| crystal | symmetry | theory | remark | B_0 [GPa] |
|---|---|---|---|---|
| Tl2PdHgI6 | C2/m | GGA-PBEsol | - | 14 |
| Co2Zn2Si | P-3m1 | GGA-PBEsol | - | 160 |
| ordered Cd0.5Zn0.5S0.875Se0.125 | P3m1 | GGA-PBEsol | - | 66 |
| SrHgF4 | P4/mmm | BLYP | doubtful: the cell is unstable against strain in DFT | 87 |